HSE06 on r2SCAN geometries gives an Ni atom inserted into amorphous LaAlO3 (charge: 0, configurational average over supercells) (remark: not checked against measurements; a learned potential made the glass) a barrier for 10 Å migration out of its deepest site of 2.01 eV. r²SCAN gives Al on Zr's site in monoclinic ZrO2 in P21/c (charge -1, C1 symmetry, atom: the defect's Al, with 6 O as neighbours) a largest principal self-force constant with all other atoms frozen of 15.7 eV/Å², an on-site force constant along the intermediate principal axis (all other atoms fixed) of 12.1 eV/Å² and an on-site force constant along the softest direction (all other atoms fixed) of 8.11 eV/Å². r²SCAN gives a Sn-for-Ga substitution paired with a native N interstitial in GaN (gallium mononitride) (charge 0, C1 but nearly Cs symmetry, local vibrational mode: the highest of 4) a fractional contribution of the defect's nitrogen atom to the kinetic energy of the mode of 0.49, a fraction of the mode's kinetic energy on one N atom 1.57 Å from the defect N atom of 0.45 and an angle between the c axis and the displacement of the defect N atom of 73 degrees. HSE06 gives interstitial Zn in zinc-blende SiGe in F-43m (an ordered alloy, charge +1, spin 1/2, about Td symmetry, nucleus: Si with 4 Ge at 2.41 to 2.47 Å and 1 Zn at 2.50 Å, 2.5 Å from the atom with the most spin, mean of 4 alike) (remark: the isotropic part lacks core polarization) an isotropic HFCC of ²⁹Si of -56.0 MHz and a ²⁹Si anisotropic HFCC A_aniso (A∥ = A_iso + 2A_aniso) of 1.08 MHz. DLPNO-CCSD(T)/CBS//B3LYP-D4 plus ωB97M-V/SMD solvation predicts that SiF3–OSiH3 + H3O⁺(aq) (Si–O acid hydrolysis, SiO2 cluster model) (cluster-continuum, 1 added explicit waters, etchant at 1 M, addition–elimination via an adduct) (remark: this method missed its lab check; with so few waters the barrier may be far off) has a maximum Gibbs energy rise from the reactants or any minimum to a later transition state at 25 °C of 109.3 kJ/mol and a log10 of the pseudo-first-order Eyring rate constant per bond in s⁻¹ at 25 °C and 1 mol/L etchant of -6.4. r2SCAN+rVV10//rev-vdW-DF2 predicts that N2H4* dissociation to NH2NH* + H* on (CH3)3CN/Mo(110) with 2.9 (CH3)3CN species/nm² (1.75 nm² surface supercell) (remark: the same calculation in rev-vdW-DF2 missed its lab check on clean surfaces' barriers; any barrier to entering the layer is left out) has a transition-state energy referenced to the vapor-phase reactant of -0.68 eV. r2SCAN on HSE06 geometries predicts that a Sr-for-Hf substitution paired with a vacancy on the O sublattice in monoclinic hafnium(IV) oxide (charge -1, spin 1/2, on the O site with 3 Hf at a mean 2.08 Å, about C1 symmetry, nucleus: Hf with 6 O at 2.05 to 2.18 Å, with the most spin) has an integrated spin magnetization in the atom's Voronoi volume of 0.282 electrons. HISS gives an Au-for-In substitution in bixbyite diindium trioxide (on In bonded to 6 O at 2.18 Å on average, magnetization 1 μB per cell at charge +1 and 0 μB per cell at charge 0, not the lowest-energy form at charge 0) (remark: one charge is never the lowest (negative U)) a ΔQ (+1/0) of 2.99 amu^½ Å and a maximum atomic displacement between charge states +1 and 0 of 0.38 Å. HSE06 on r2SCAN+rVV10 geometries gives Al/Mo co-substituted Pca2₁ HfO2 (Al on 6.25% of cation sites, Mo on 3.12% of cation sites) (zero stress, single Hf29Al2MoO64 SQS, lowest-energy unconstrained switching path found, 32 f.u. reversed) (remark: not checked against measurements; the saddle is unconfirmed) a transition-state energy for polarization switching, relative to the initial polar state of 26.3 meV per formula unit. r2SCAN ΔSCF gives a Ga atom (neighbours O at 1.87, 1.92, 1.93, 1.95 and 1.95 Å; nearest metal Ga at 2.89 Å) in Ga-Zn-O in the amorphous phase (Ga:Zn at. ratio 2:1) (no defects, quench #5) (remark: not checked against measurements; a learned potential made the glass) a Ga 2p chemical shift in binding energy, referenced to the average of all Ga sites in the defect-free film of -0.28 eV. r2SCAN+rVV10 predicts that the etch step SOCl2(g) → Cl (on 1 Cu) + SOCl (on 3 Cu), with the surface's Cu-Cu and Cu-Cu formed, and Cu-Cu, Cu-Cu, Cu-Cu and Cu-Cu parted (SOCl2 breaking its S-Cl bond) on Cu2O(111) (clean surface) (1.24 nm² supercell) (remark: not checked against measurements; the surface is metastable, as it has a lower form) has a reaction energy ΔEr (product relative to isolated reactants) of -2.46 eV. r2SCAN+rVV10 on rescaled rev-vdW-DF2 geometries gives Sb_Sc in ScSi(010) (Sc-terminated, top-plane site) (axes c < a < b, Sb relaxes off the site) (remark: the same calculation in rev-vdW-DF2 missed its lab check on pure metals; metastable, as the impurity lies lower away from the site) a substitution energy of Sb for Sc (Sb referenced to gas-phase SbH3 minus 3/2 H2, Sc to solid Sc) of 0.69 eV and a segregation energy E_seg with respect to the same type of site at a depth of 4.8 Å (negative if this site is favoured) of -1.52 eV. transition-state theory on HSE06-D3(BJ)//r2SCAN+rVV10 with a CCSD(T) cluster correction gives the etch step (*O)SiF3 + Cl2(g) → *OCl + SiClF3(g) (Cl2 breaking the last Si-O back bond; once the site has reacted with 2 HF) on α-cristobalite SiO2(101) with 4.9 NH2 per nm² (1.63 nm² supercell) (remark: r2SCAN+rVV10 missed its lab check on barriers; a lower path may exist; the surface is metastable, as it has a lower form) a log base 10 of the number of barrier crossings per second per open site from the gas at 25 °C and 1 Torr of -54.4, a log base 10 of the number of barrier crossings per second per open site from the gas at 250 °C and 1 Torr of -30.2, a log base 10 of the number of barrier crossings per second per open site from the gas at 600 °C and 1 Torr of -17.2, a log₁₀ of the surface reaction rate constant k (s⁻¹) from the adsorbed state at 25 °C of -50.9, a log₁₀ of the surface reaction rate constant k (s⁻¹) from the adsorbed state at 250 °C of -23.8 and a log₁₀ of the surface reaction rate constant k (s⁻¹) from the adsorbed state at 600 °C of -9.4. PBEsol on HSE06 geometries predicts that a Sc-for-Hf substitution paired with a Ta-for-Hf substitution in HfZrO4 (hafnium zirconate) in Pc (polar orthorhombic phase, Hf and Zr in alternate (001) planes, charge -1, spin 1/2, about C1 symmetry, nucleus: O with 1 Ta at 2.05 Å, 1 Zr at 2.13 Å and 1 Hf at 2.15 Å, 2.05 Å from the atom with the most spin) has an isotropic ¹⁷O HFCC of 4.16 MHz, an electron–nuclear dipolar coupling constant T for ¹⁷O (A∥ = A_iso + 2T) of -2.57 MHz, a CQ(¹⁷O) of 2.22 MHz and an integrated spin magnetization in the atom's Voronoi volume of 0.036 electrons. PBEsol predicts that the solute Zn on the (111) surface of Cu in Fm-3m (unreconstructed, with the A step (close-packed, with a square microfacet), on the vicinal (557) surface with terraces 12.4 Å wide, one Zn per 7.6 Å of step) (remark: the same calculation in r2SCAN+rVV10 missed its lab check) has a step binding energy (most stable step site vs. most stable terrace site, positive if the step is favored) of 0.06 eV, a change in step line energy upon Zn segregation from the terrace to the step edge of -8 meV/Å, a log₁₀(θ_step/θ_terrace) for the most favorable step and terrace sites in the dilute Boltzmann limit at 25 °C of 1.1, a log₁₀(θ_step/θ_terrace) for the most favorable step and terrace sites in the dilute Boltzmann limit at 200 °C of 0.7 and a log₁₀(θ_step/θ_terrace) for the most favorable step and terrace sites in the dilute Boltzmann limit at 400 °C of 0.5. PBEsol on HSE06 geometries predicts that Li on Al's site next to Ti on Al's site in wurtzite AlN in P63mc (charge +1, spin 1, about C1 symmetry, nucleus: Al with 4 N at 1.87 to 1.90 Å, 3.18 Å from the atom with the most spin) (remark: the ground state is unsure; the isotropic part lacks core polarization) has a ²⁷Al Fermi contact coupling A_iso of -9.58 MHz and a ²⁷Al dipolar hyperfine coupling b (A∥ = a_iso + 2b) of 0.43 MHz. HSEsol gives an Al-for-Si substitution paired with an O-on-N antisite in Si2N2O (disilicon dinitride oxide) in Cmc21 (most favourable atomic arrangement for each defect charge) (remark: the supercell may bias an open shell's anisotropy; not checked against measurements) a lowest diagonal component of the elastic dipole tensor in its principal axes, for charge state +1 and a Fermi level at the valence band edge (positive if it swells the crystal) of -1.5 eV, a middle principal elastic dipole moment at charge +1, Fermi level at VBM (sign convention: positive expands the crystal) of 0.9 eV and a highest elastic dipole principal value for the defect with charge +1, Fermi level at the top of the valence band (expansion positive) of 3.7 eV. r2SCAN+rVV10 predicts that a surface W atom (bonded to 10 W, and to Co of the adsorbate; level with the adsorbate-free surface's top heavy atom; one of 3 alike) beside the adsorbed product of the step Co(C5H5)(CO)* → Co(C5H5)* + CO* (earlier: CoCp(CO)2 dissociates at its bond to CO) on clean W(110) (adsorbed at an areal density of 0.88/nm²) (remark: the product may have lower forms) has a d_min(W–W) of 2.71 Å, a longest W-W bond distance of 3.19 Å and a tungsten–cobalt bond distance to the adsorbate of 2.80 Å. RPBE//rev-vdW-DF2 predicts that the surface reaction CH3CHCHNCH3* → CH3CCHNCH3* + H* over θ-CuAl2(101) (Al/Cu termination) (remark: not checked against measurements; the surface itself rearranges) has a ΔEr (each adsorbed species calculated separately) of 0.21 eV. DD-RSH-CAM predicts that a Ru-for-Ce substitution in ceria (ceric oxide) in Fm-3m has a nearest-neighbour distance dNN of Ru (neighbour: O), charge +1 of 1.89 Å, a Ru displacement from the ideal lattice site, charge state +1 of 0.35 Å, a nearest-neighbour distance dNN of Ru (neighbour: O), charge -1 of 1.94 Å, a Ru displacement from the ideal lattice site, charge state -1 of 1.01 Å, a nearest-neighbour distance dNN of Ru (neighbour: O), charge -2 of 1.94 Å and a Ru displacement from the ideal lattice site, charge state -2 of 1.01 Å. HSE06-D3(BJ)//r2SCAN+rVV10 predicts that the reaction Cu(CNCH3)2* + Cl* → Cu vacancy + CuCl(CNCH3)2(g) at a top Cu atom (originally bonded to 3 Cl) on (110)-oriented CuCl surface (surface unit cell of 1.60 nm²) (remark: not checked against measurements; the whole slab distorted, so it may not be the real surface) has an energy change on desorption of the etch product of 2.33 eV. r²SCAN gives an O vacancy holding one H in amorphous In-Ti oxide (In:Ti = 5:1) (H attached to In (1.88 Å) and a second In (2.00 Å), 2.21 Å from the closest O, charge state q = 0) (remark: a learned potential made the glass) a QB(H) of -0.42 e. r2SCAN+rVV10 predicts that a shorted capacitor of tetragonal (P42/nmc) HfO2 (100) between O-ended IrO2(100) electrodes (8 cation planes thick, clamped to the polar phase's lattice, pseudocubic indices, fourfold axis in the plane along the polar phase's long axis, rutile IrO2 strained to fit the film, abrupt single-domain model) (remark: not checked against measurements; the electrode is strained by up to 5.1%; the film didn't stay uniform, so its phase and any polarization are only the starting ones; an electrode reconstructed; the reference film became distorted at an interface) has an energy relative to the same capacitor with the film in the polar phase of -4 meV per formula unit. r2SCAN on HSE06 geometries gives Ir in an interstitial position in α-aluminum(III) oxide (charge 0, spin 1/2, about C1 symmetry, nucleus: Al with 4 O at 1.76 to 2.01 Å and 1 Ir at 2.18 Å, 2.18 Å from the atom with the most spin) (remark: this charge is never the stable one; the isotropic part lacks core polarization) a ²⁷Al Fermi contact coupling A_iso of -55.3 MHz and a ²⁷Al dipolar hyperfine coupling b (A∥ = a_iso + 2b) of -0.87 MHz. transition-state theory with Eckart tunneling on r2SCAN-D4//ωB97X-D3(BJ) gives the gas-phase protolysis NbH3Cp2 + CH3OH → NbH3(CH3O)Cp + CpH (remark: the same calculation in ωB97M-V missed its lab check on rates) a log10 k at 100 °C (high-pressure limit, k in cm³ molecule⁻¹ s⁻¹) of -30.6, a log10 k at 200 °C (high-pressure limit, k in cm³ molecule⁻¹ s⁻¹) of -27.1, a log10 k at 300 °C (high-pressure limit, k in cm³ molecule⁻¹ s⁻¹) of -24.7 and a log10 k at 400 °C (high-pressure limit, k in cm³ molecule⁻¹ s⁻¹) of -23.1. RPBE//rev-vdW-DF2 gives TiCl4 adsorbed on the Si/Ti termination of Ti5Si3(0001) (remark: the same calculation in rev-vdW-DF2 missed its lab check; the program warned about an electronic state) an energy of adsorption (negative = exothermic) of -1.37 eV and a formation energy w.r.t. Ti(s) + HCl(g) + H2(g) of -6.04 eV. ωB97X-D3(BJ) predicts that the gas-phase silylation SiF4 + SiHCl3 → SiCl3SiF3 + HF has a d(H–F) of the new bond in the second product of 0.93 Å and a Mayer bond order of the new H-F bond in the second product of 0.97. rev-vdW-DF2 predicts that an ordered monolayer of the thiol C8H18S (R-SH → RS* + H*, R = octyl, H* on a surface anion) on bare tetragonal SrTiO3(001), TiO2-ended (4.95 molecules/nm², 3 per cell) (remark: this kind of calculation missed its lab check; such tilts were far too large; protons moved, so the layer isn't quite the equation's product) has an average tail tilt angle from the surface normal of 28.7 degrees. r²SCAN predicts that vacancy-assisted Mn migration in RhSi (rhodium monosilicide) in Pnma (at a Rh lattice site with a paired Rh vacancy, cell axes ordered b < a < c) has a q_Bader(Mn) at the transition state of 0.40 e, a μ(Mn) at the transition state of 2.63 μ_B, a saddle-point relaxation volume of 1.9 Å³, a shortest Mn–Si separation in the transition-state geometry of 2.35 Å and a shortest Mn–Rh separation in the transition-state geometry of 2.58 Å. HSE06-D3(BJ)//r2SCAN+rVV10 gives the etch step (*Ge)(*Si)(*SiF)SiF + F2(g) → (*Si)(*SiF)SiF2 + *GeF (F2 breaking the Si-Ge back bond; Ge in place of one of the site's Si neighbours) on fluorine-passivated Si(100)-2×1 surface with one fluorine atom on each dimer atom (1.18 nm² supercell) (remark: not checked against measurements) a reaction energy ΔEr (product relative to isolated reactants) of -6.19 eV. HSE06 gives Al on La's site next to Ge on La's site in hexagonal La2O3 in P-3m1 (in its lowest form at each charge) (remark: depends on the cell's size; an unsure charge correction; not checked against measurements) a relaxation volume for q = -3, EF at the VBM of 12.3 Å³ and a relaxation volume for q = -3, EF at the CBM of 9.8 Å³. r²SCAN gives a B-on-N antisite paired with an O-for-N substitution in h-boron nitride (using measured cell parameters, net charge +1) (remark: such values missed their lab check) an initial-state N 1s BE shift vs. pristine bulk (one atom at 2.2 Å from the defect center, lower-valued of 2 distinct environments there) of 1.19 eV, an initial-state ΔEB(N 1s) w.r.t. perfect crystal (one atom at r = 2.2 Å from defect center, higher-valued of 2 site types at this r) of 1.30 eV, an initial-state N 1s BE shift vs. pristine bulk (one atom at 3.3 Å from the defect center, lower-valued of 2 distinct environments there) of 1.28 eV, an initial-state ΔEB(N 1s) w.r.t. perfect crystal (one atom at r = 3.3 Å from defect center, higher-valued of 2 site types at this r) of 1.34 eV, a N 1s ΔBE (initial state, defective minus perfect crystal, 2-atom average at 3.4 Å from the defect center) of 0.63 eV and a N 1s binding energy shift relative to defect-free bulk in the initial-state approximation (single atom 3.7 Å from the defect centre) of 1.22 eV.